Computed values

Q: What does RS-DDH give for B2NP (P-4m2) ((110)-plane biaxial strain: +1.5%)?
A: The calculated band gap is 1.9 eV.

Task: estimate the GGA-PBEsol result for GaBNP (Pmc21) (on the lattice of AlBNP).
Answer: calculated band gap 0.0 eV